{"compound": "wurtzite SiGe", "system": "(10-10) facet, H-capped slab of thickness 16.9 Å", "method": "DFT (PBEsol)", "E_surf with the bulk solid and H2 molecules as reference states [J/m^2]": 0.248}
{"compound": "diamond-cubic Ge", "system": "(0 0 1) facet, H-capped slab of thickness 14.4 Å", "method": "DFT (r2SCAN)", "remark": "doubtful: it includes the strain energy of another functional's geometry", "E_surf with the bulk solid and H2 molecules as reference states [J/m^2]": 0.626}
{"compound": "diamond (C)", "system": "(1 1 1) facet, H-capped slab of thickness 8.2 Å", "method": "DFT (r2SCAN)", "remark": "doubtful: it includes the strain energy of another functional's geometry", "E_surf with the bulk solid and H2 molecules as reference states [J/m^2]": -0.945}
{"compound": "SnGe", "space_group": "Pmma, #51", "system": "(1 0 0) facet, H-capped slab of thickness 8.6 Å", "method": "DFT (LDA)", "remark": "doubtful: it includes the strain energy of another functional's geometry", "E_surf with the bulk solid and H2 molecules as reference states [J/m^2]": 0.312}
{"compound": "3C-SiC", "system": "(1 1 0) facet, H-capped slab of thickness 6.1 Å", "method": "PBE+D3(BJ)", "remark": "doubtful: it includes the strain energy of another functional's geometry", "E_surf with the bulk solid and H2 molecules as reference states [J/m^2]": 0.227}
{"compound": "SnGeSi4", "space_group": "Cm, #8", "system": "(0 1 0) facet, H-capped slab of thickness 6.0 Å", "method": "WC", "remark": "doubtful: it includes the strain energy of another functional's geometry", "E_surf with the bulk solid and H2 molecules as reference states [J/m^2]": 0.143}
{"compound": "Ge2Si", "space_group": "C2/c", "system": "(001) surface, 16.2 Å film, hydrogen-capped", "method": "DFT (r2SCAN)", "E_surf with the bulk solid and H2 molecules as reference states [J/m^2]": 0.223}
{"compound": "α-Sn", "space_group": "Fd-3m", "system": "(110) surface, 11.8 Å film, hydrogen-capped", "method": "DFT (LDA)", "E_surf with the bulk solid and H2 molecules as reference states [J/m^2]": 0.454}
{"compound": "c-Si", "system": "(1 1 1) facet, H-capped slab of thickness 6.3 Å", "method": "DFT (PBEsol)", "E_surf with the bulk solid and H2 molecules as reference states [J/m^2]": 0.131}
{"compound": "Si2GeSn", "space_group": "P3m1", "system": "(11-20) surface, 6.1 Å film, hydrogen-capped", "method": "DFT (LDA)", "remark": "doubtful: it includes the strain energy of another functional's geometry", "E_surf with the bulk solid and H2 molecules as reference states [J/m^2]": 0.079}
{"compound": "GeSi4", "space_group": "C2/m", "system": "(100) surface, 11.3 Å film, hydrogen-capped", "method": "PET-OMat-S (machine-learned potential)", "E_surf with the bulk solid and H2 molecules as reference states [J/m^2]": 0.197}
{"compound": "Ge3Si", "space_group": "P3m1, #156", "system": "(11-20) facet, H-capped slab of thickness 12.0 Å", "method": "PET-OMAD-S (machine-learned potential)", "E_surf with the bulk solid and H2 molecules as reference states [J/m^2]": 0.273}
{"compound": "GeSi3", "space_group": "Pmc21, #26", "system": "(0 1 0) facet, H-capped slab of thickness 20.1 Å", "method": "PET-OMAD-S (machine-learned potential)", "E_surf with the bulk solid and H2 molecules as reference states [J/m^2]": 0.201}
{"compound": "SiSn", "space_group": "R-3m, #166", "system": "(10-11) facet, H-capped slab of thickness 14.3 Å", "method": "MACE-MPA-0 (machine-learned potential)", "E_surf with the bulk solid and H2 molecules as reference states [J/m^2]": 0.236}
{"compound": "SnGe2C3", "space_group": "Imm2, #44", "system": "(0 1 0) facet, H-capped slab of thickness 5.0 Å", "method": "DFT (r2SCAN)", "E_surf with the bulk solid and H2 molecules as reference states [J/m^2]": -0.270}
{"compound": "wurtzite SnC", "space_group": "P63mc", "system": "(10-10) surface, 12.3 Å film, hydrogen-capped", "method": "MACE-MPA-0 (machine-learned potential)", "E_surf with the bulk solid and H2 molecules as reference states [J/m^2]": -0.555}